DFT results

We ran r2SCAN on a freestanding 1.39-nm-thick (111)-oriented thin film of TiAl (titanium aluminide) in P4/mmm (indices of the four-atom cell, 6 atomic layers) (remark: this method missed its lab check on elements' work functions; magnetic here, unlike the bulk, perhaps spuriously) and found that its Φ is 4.36 eV. We ran RPBE on rescaled r2SCAN geometries on a freestanding 1.3-nm-thick (110)-oriented thin film of Al3Sc (scandium trialuminide) in Pm-3m (9 atomic layers, both faces Al-terminated, with 4.2 H atoms/nm² adsorbed in an ordered layer on the top face) (remark: this method missed its lab check on elements' work functions) and found that its electron work function W, mean of the top and bottom sides is 3.96 eV. We ran rev-vdW-DF2//r2SCAN+rVV10 on ZrN(100) slab, initially bare, with Cl surface coverage of 19.1 atoms per square nanometre (0.84 nm² cell) (remark: a rebuilt layer, which a real surface needn't reach; its electronic state is in doubt; the slab may be too thin) and found that its electron work function is 4.63 eV and its work-function difference, modified minus unmodified surface is 1.91 eV. When a free-standing 0.61 nm diameter [10-10] nanowire of Ni2Al3 in P-3m1 (15 atoms per repeat, as Al9Ni6) is calculated with r2SCAN (remark: this method missed its lab check on elements' work functions), the Φ is 4.29 eV. When a freestanding [111]-oriented nanowire, 1.26 nm in diameter, of Sc-Al compound ScAl in Pm-3m (38 atoms per repeat, as Al19Sc19) is calculated with r2SCAN (remark: this method missed its lab check on elements' work functions; partly reconstructed from the ideal cut; magnetic here, unlike the bulk, perhaps spuriously), the Φ is 3.53 eV. When N-covered Rh(100) at a coverage of 13.9 N atoms/nm², starting from the clean surface (1.15 nm² cell) is calculated with RPBE//r2SCAN+rVV10 (remark: a rebuilt layer, which a real surface needn't reach; r2SCAN+rVV10 missed its lab check on level shifts; r2SCAN+rVV10's magnetism here may be an artefact), the electron work function is 5.20 eV and the work-function difference, modified minus unmodified surface is 0.28 eV. We ran rev-vdW-DF2 on Ir(100) slab with a NH2 adsorbate layer (1.19 nm² cell) and found that its work function Φ at 10.1 nm⁻² is 3.05 eV, its Δq_Bader per adsorbate (mean, negative for electron gain) at 10.1 nm⁻² is -0.31 e, its work function Φ at 11.8 nm⁻² is 3.07 eV, its Δq_Bader per adsorbate (mean, negative for electron gain) at 11.8 nm⁻² is -0.31 e, its work function Φ at 13.4 nm⁻² is 3.15 eV and its Δq_Bader per adsorbate (mean, negative for electron gain) at 13.4 nm⁻² is -0.30 e. We ran rev-vdW-DF2//r2SCAN+rVV10 on Cl-covered Ru(10-10) at a coverage of 8.7 Cl atoms/nm², starting from the clean surface (0.92 nm² cell) (remark: r2SCAN+rVV10 missed its lab check on level shifts; r2SCAN+rVV10's magnetism here may be an artefact) and found that its electron work function is 4.91 eV and its work-function difference, modified minus unmodified surface is -0.10 eV. When a freestanding 0.64-nm-thick (110)-oriented thin film of AuAl2 (purple plague) in Fm-3m (3 atomic layers) is calculated with r2SCAN (remark: this method missed its lab check on elements' work functions), the Φ is 4.65 eV. We ran RPBE on rescaled r2SCAN geometries on a freestanding 4.71-nm-thick (010)-oriented thin film of ZrSi2 (zirconium disilicide) in Cmcm (31 atomic layers, both faces Si-terminated and cut 2.14 Å above the next Zr layer) (remark: this method missed its lab check on elements' work functions) and found that its Φ is 5.17 eV. We ran RPBE on rescaled r2SCAN geometries on a free-standing 1.12 nm thick (10-10) film of MoP in P-6m2 (8 atomic layers, unlike faces with the top one P-terminated, with 9.7 O atoms/nm² adsorbed in an ordered layer on the top face) (remark: this method missed its lab check on elements' work functions) and found that its electron work function W, mean of the top and bottom sides is 5.33 eV. We ran PBEsol on rescaled r2SCAN geometries on a freestanding [100]-oriented nanowire, 0.57 nm in diameter, of OsSi (osmium monosilicide) in Pm-3m (6 atoms per repeat, as Os3Si3) (remark: this method missed its lab check on elements' work functions) and found that its Φ is 4.52 eV. When a freestanding [2-1-10]-oriented nanowire, 1.18 nm in diameter, of TaSi2 (tantalum disilicide) in P6222 (36 atoms per repeat, as Ta12Si24) is calculated with PBEsol on rescaled r2SCAN geometries (remark: this method missed its lab check on elements' work functions; partly reconstructed from the ideal cut), the Φ is 4.39 eV. We ran rev-vdW-DF2 on CH3CH(CH2)CH3 adsorbed on Al/Ru-terminated RuAl(110) (1.01 nm² cell) and found that its work function Φ at 3.9 nm⁻² is 3.27 eV, its Δq_Bader per adsorbate (mean, negative for electron gain) at 3.9 nm⁻² is -0.40 e, its work function Φ at 4.9 nm⁻² is 3.96 eV and its Δq_Bader per adsorbate (mean, negative for electron gain) at 4.9 nm⁻² is -0.30 e. We ran rev-vdW-DF2 on adsorbed CH3 on Al/Cu-terminated η2-CuAl(001), axes b < c < a (1.23 nm² cell) (remark: the surface itself rearranges; at best metastable in rev-vdW-DF2; may be far too high, as forms that rebuild the surface were set aside) and found that its work function Φ at 10.6 nm⁻² is 4.55 eV and its Δq_Bader per adsorbate (mean, negative for electron gain) at 10.6 nm⁻² is -0.62 e. We ran RPBE on rescaled r2SCAN geometries on a freestanding [010]-oriented nanowire, 0.61 nm in diameter, of ruthenium silicide Ru2Si in Pnma (9 atoms per repeat, as Ru6Si3) (remark: this method missed its lab check on elements' work functions) and found that its Φ is 4.15 eV. When a freestanding 1.16-nm-thick (100)-oriented thin film of Mo3Si (trimolybdenum silicide) in Pm-3n (9 atomic layers, both faces Mo/Si-terminated) is calculated with r2SCAN (remark: this method missed its lab check on elements' work functions), the Φ is 4.60 eV.